Calculated properties

Calculations on zinc-blende ZnS (space group F-43m, #216) with DFT (r2SCAN) yield an orientationally averaged static dielectric constant ε(0) of 8.7, a mean polar optical phonon energy of 42 meV and an average phonon energy ⟨ħω⟩ of 26 meV. When it is measured, the static permittivity is 8.37 (cubic (-43m)).
With DFT (r2SCAN), we obtain for Mn2Co21B6 (space group Fm-3m, #225) (absolute temperature 600 K) a frequency at 50% cumulative lattice thermal conductivity of 72 1/cm and a frequency at 90% cumulative lattice thermal conductivity of 166 1/cm.
With r²SCAN+rVV10, we obtain for Rb2CuTaSe4 (space group Fddd) (at 300 K) a median heat-carrier speed in the most thermally conductive direction of 1.3 km/s and a τ_median of heat carriers along the axis of largest κ of 4.6 ps.
Calculations on SrIn (space group Fdd2, #43) with HSE06 + spin-orbit coupling yield a ni at 300 K of 1.4e+20 cm⁻³, a ni at 600 K of 2e+20 cm⁻³ and a ni at 900 K of 3.1e+20 cm⁻³.
With DFT (r2SCAN), we obtain for LiB6C (space group Amm2, #38) a highest phonon frequency ω_max of 1508 1/cm, a first moment of the normalized phonon density of states of 702 1/cm, a TD derived from the average phonon frequency of 1346 K, a width of the largest phonon bandgap of 283 1/cm, a zero-point energy of 130.5 meV per atom and a specific heat at constant volume at 298 K of 1.07 J/(g K).
With HSE06 + spin-orbit coupling, we obtain for Mg3Si9B36C (space group R3m, #160) an intrinsic Seebeck coefficient at 900 K of -468 μV/K.
Calculations on Cu3NbO4 (space group I-42m) with HSE06 + spin-orbit coupling yield a ni at 900 K of 7.6e+16 cm⁻³.
With HSE06 + spin-orbit coupling, we obtain for electrons in the conduction band of BiScO3 (space group R3c, #161) a thermoelectric power at 600 K and a carrier density of 1e+18 cm⁻³ of -639 μV/K, a thermoelectric power at 600 K and a carrier density of 1e+19 cm⁻³ of -442 μV/K, a thermoelectric power at 600 K and a carrier density of 1e+20 cm⁻³ of -249 μV/K and a thermoelectric power at 600 K and a carrier density of 1e+21 cm⁻³ of -88 μV/K.
With HSE06 + spin-orbit coupling, we obtain for electrons in Sr2HfS4 (space group Pbam) a highest power factor normalised by the relaxation time at 300 K of 8.0 ×10¹⁰ W/(m K² s), a highest power factor normalised by the relaxation time at 600 K of 22 ×10¹⁰ W/(m K² s) and a highest power factor normalised by the relaxation time at 900 K of 35 ×10¹⁰ W/(m K² s).
Calculations on Mg3BN3 (space group P4/mmm, #123) with r²SCAN + spin-orbit coupling (remark: The undoped crystal's own electrons and holes change the coefficient by 10 μV/K or more up to 10¹⁸ per cm³ at 600 K and up to 10¹⁹ at 900 K, and the second set's often at heavier doping and lower temperature too. Those values, of which some even have their sign reversed, hang on the gap, and on giving electrons and holes the same relaxation time. r2SCAN usually makes a gap too narrow. HSE06 gives these bands a gap of 1.26 eV) yield a ni at 600 K of 1.9e+17 cm⁻³ and a ni at 900 K of 2.8e+18 cm⁻³.
With r²SCAN + spin-orbit coupling, we obtain for electrons in the conduction band of BaAg2SnSe2S2 (space group C2, #5) (remark: The undoped crystal's own electrons and holes change the coefficient by 10 μV/K or more up to 10¹⁸ per cm³ at 900 K, and the second set's often at heavier doping and lower temperature too. Those values hang on the gap, and on giving electrons and holes the same relaxation time. r2SCAN usually makes a gap too narrow. HSE06 gives these bands a gap of 1.10 eV) a thermoelectric power at 900 K and a carrier density of 1e+18 cm⁻³ of -258 μV/K, a thermoelectric power at 900 K and a carrier density of 1e+19 cm⁻³ of -304 μV/K, a thermoelectric power at 900 K and a carrier density of 1e+20 cm⁻³ of -147 μV/K and a thermoelectric power at 900 K and a carrier density of 1e+21 cm⁻³ of -73 μV/K.
Calculations on electrons in the conduction band of 6H-SiC with HSE06 + spin-orbit coupling yield a thermoelectric power at 300 K and a carrier density of 1e+18 cm⁻³ of -551 μV/K, a thermoelectric power at 300 K and a carrier density of 1e+19 cm⁻³ of -354 μV/K, a thermoelectric power at 300 K and a carrier density of 1e+20 cm⁻³ of -163 μV/K and a thermoelectric power at 300 K and a carrier density of 1e+21 cm⁻³ of -42 μV/K.
Calculations on BaCu3Ti4O12 (space group Im-3, #204) with DFT (r2SCAN) (remark: has imaginary modes) yield a minimum phonon frequency (negative if imaginary) of -89 1/cm and a highest phonon frequency ω_max of 718 1/cm.
Calculations on Ga2O(PO4) (space group P-1) (at 600 K) with DFT (r2SCAN) yield a frequency at 50% cumulative lattice thermal conductivity of 98 1/cm and a frequency at 90% cumulative lattice thermal conductivity of 546 1/cm.
Calculations on Cu6TaNbSe8 (space group F-43m, #216) (absolute temperature 300 K) with DFT (r2SCAN) yield a cubic anharmonic force as a percentage of the harmonic force at classical thermal displacements of 19, a percent of heat-carrying phonon scattering due to four-phonon processes of 9 and a coherence contribution to lattice thermal conductivity in percent of 2.
Calculations on KMgP (space group P4/nmm) with DFT (r2SCAN) yield an electron polaron coupling constant α of 0.889, a polaronic binding energy of a conduction electron of 30 meV, an electron polaron effective mass of 0.28 mₑ and a mean energy of the longitudinal polar phonons of 34 meV.